DFT results

At the HSE06-D3(BJ)//r²SCAN+rVV10 level, the reaction InI2* + F* + SiI4(g) → InI3* + SiFI3(g) at a top In atom (originally bonded to 6 F) on InF3(01-12) (surface unit cell of 1.17 nm²) (remark: not checked against measurements; a state may be metastable) shows a reaction energy of the ligand's uptake of -0.38 eV.
According to RPBE ΔSCF on r²SCAN+rVV10 geometries, a surface Co atom (bonded to 9 Co, and to Ga of the adsorbate; level with the adsorbate-free surface's top heavy atom; one of 3 alike) beside reacted GaMe3 (split into CH3Ga (on Co) and 2 × CH3 (on Co)) on bare Co(0001) (coverage 1.19 per nm²) (remark: its lab check passed, but had no case like this; other products may be lower; about the mean of a spin-split line) has a core-level Co 2p3/2 binding-energy shift (relative to the substrate's own line) of -0.14 eV.
According to transition-state theory on ωB97M-V//r²SCAN+rVV10, methoxo(methyl)bis(methylcyclopentadienyl)hafnium adsorbed on a full inhibitor layer of acetic acid (bound by AcOH + OH* → C2H3O2* + H2O; 6.7 per nm²) on amorphous HfO2 with 6.7×10¹⁴ OH/cm² (in-plane cell area 1.19 nm², pressure of the gas 10 Pa) (remark: not checked against measurements; one patch of a glass that a learned potential made; with estimated vibrations) has a log10 of the equilibrium fractional coverage by the intact molecule, ignoring reactions (250 °C) of -5.9.
According to HSE06, a substitutional nitrogen impurity (N_O) in amorphous In-Ga-Zn-O of composition In:Ga:Zn = 2:2:1 (average of 3 sites where the defect anion has 2 In and 1 Ga neighbors, Fermi level at the CBM, relative to ½N2 and ½O2) (remark: a learned potential made the glass; not checked against measurements, and a related check on crystals missed; a single hole may be bound too weakly) has a formation energy (charge 0) of 4.53 eV.
According to r²SCAN ΔSCF on r²SCAN+rVV10 geometries, an O atom (in Cl3H2HfO3Zr; bonded to H, Hf and Zr) of the adsorbed product of the step Hf-O-H* + ZrCl4 → Hf-O-ZrCl3* + HCl (earlier: HfCl4 binds at O-H and loses Cl as HCl, then H2O replaces the grafted group's Cl with OH, releasing HCl (three times)) on α-cristobalite SiO2(101) slab with single (Q3) silanols at a coverage of 4.9 nm⁻² (at a coverage of 0.61/nm²) (remark: its lab check passed, but had no case like this; the product may have lower forms) has a core-level O 1s binding energy (from the vacuum level of the adsorbate-free surface, calibrated to one measured line) of 538.47 eV, a core-level O 1s binding-energy shift (relative to the substrate's own line) of 0.50 eV, an initial-state part of the O 1s shift (relative to the substrate's own line) of 0.68 eV and a final-state (screening) part of the O 1s shift (relative to the substrate's own line) of -0.18 eV.
According to scalar-relativistic r²SCAN, an isolated pair of neutral Se and I atoms (lowest electronic state found, spin-unrestricted) has an expectation value of S² (0.3 Å apart) of 3.77, an expectation value of S² (0.35 Å apart) of 3.76, an expectation value of S² (0.4 Å apart) of 3.75, an expectation value of S² (0.45 Å apart) of 3.75, an expectation value of S² (0.5 Å apart) of 8.76 and an expectation value of S² (0.6 Å apart) of 8.76.
According to HSE06 on r²SCAN geometries, a Zn atom (neighbours O at 1.94, 2.00 and 2.03 Å; nearest metal Zn at 2.74 Å; 2.17 Å from the defect) at an O vacancy holding one H (charge 0; as H on metal; the missing O was bonded to 3 In and 1 Zn; nearest metals In at 1.8 Å, Zn at 2.2 Å, In at 2.5 Å, In at 2.7 Å and In at 2.8 Å) in low-density a-InGaZnO4 (ρ = 5.53 g/cm³) (remark: a learned potential made the glass; it may ionize in a larger cell; this form is never the stable one in HSE06) has a net s spin on the atom (in its PAW sphere) of 0.056 electrons, a net p spin on the atom (in its PAW sphere) of 0.053 electrons and a net d spin on the atom (in its PAW sphere) of 0.012 electrons.
At the PBE0-D3(BJ)//ωB97X-D3(BJ) level, the formation of the CF2Br⁺/Br⁻ ion pair in electron collisions with free CF2Br2 molecules (remark: not checked against measurements) shows a thermochemical threshold energy at 0 K of 7.81 eV.
According to r²SCAN+rVV10, ZrCp(NMe2)3 adsorbed on chlorinated rutile TiO2(110), with 2.6 terminal Cl and 2.6 bridging Cl per nm² (molecular adsorption, coverage 0.87 nm⁻²) (remark: the gap nearly closes, so it's sensitive to the cell and method) has a deformation energy of the surface of 0.23 eV, a deformation energy of the adsorbate of 0.15 eV, an interaction energy of the deformed adsorbate and surface of -1.72 eV and a nonlocal dispersion term of the adsorption energy of -0.82 eV.
According to ωB97X-D3(BJ), gaseous MoH2Cl2⁺ (quartet, rearranged, cation of: dichlorodihydridomolybdenum) (remark: a ground state's spin is unsure) has a highest Hirshfeld spin population on one H atom of 0.05 and a Hirshfeld spin population on each Cl atom of 0.16.
According to ωB97X-D3(BJ), the gas-phase formation of TiHCl3 and SiH3SiH2Cl from TiCl4 and Si2H6 via ligand exchange has a Ti-Cl distance (reacting bond in the first reactant) of 2.16 Å, a Ti-Cl Mayer bond order (reacting bond in the first reactant) of 1.20, a Hirshfeld charge on the Ti in the first reactant of 0.42 e, a Si-H distance (reacting bond in the second reactant) of 1.49 Å, a Si-H Mayer bond order (reacting bond in the second reactant) of 0.95 and a Hirshfeld charge on the Si at the reaction site in the second reactant of 0.2 e.
According to r²SCAN+rVV10, the reaction Si2H6(g) + H* → SiH3* + SiH4(g) (exchange with a surface group; the molecule's Si atom gives one of its own H atoms to the leaving group, and takes the surface's) at a surface Ge atom next to Si on Si(001)-2x1:H (surface cell area 2.36 nm²) has a zero-point correction to the activation barrier (from the adsorbed state) of -0.06 eV, a zero-point correction to the transition-state energy (relative to the separated reactants) of -0.02 eV, a zero-point correction to the adsorption energy before reaction of 0.04 eV and a zero-point correction to the reaction energy (from the separated reactants to the separated products) of 0.00 eV.